crystal, system, theory, remark, isotropic ¹¹⁵In HFCC [MHz], principal value of A(¹¹⁵In) with the smallest magnitude [MHz], intermediate-magnitude principal value of the ¹¹⁵In hyperfine tensor [MHz], largest-magnitude principal value of the ¹¹⁵In hyperfine tensor [MHz]
amorphous InGaZnO4 of low density (5.24 g/cm³), "In atom (neighbours O at 2.13, 2.14, 2.19 and 2.26 Å; nearest metal Zn at 2.84 Å; 2.88 Å from the defect) with the most spin in its sphere at an O vacancy holding one H (charge 0; as H on metal; the missing O was bonded to 2 In and 1 Ga; nearest metals Ga at 2.0 Å, In at 2.3 Å, In at 2.9 Å, Ga at 3.0 Å and In at 3.5 Å)", HSE06 on r²SCAN geometries, not checked against measurements; a learned potential made the glass; it may ionize in a larger cell; this method's Ga and In couplings were 30 to 70% too small in two measured radicals; the isotropic part lacks core polarization; this form is never the stable one in HSE06, 5066, 4978, 4986, 5233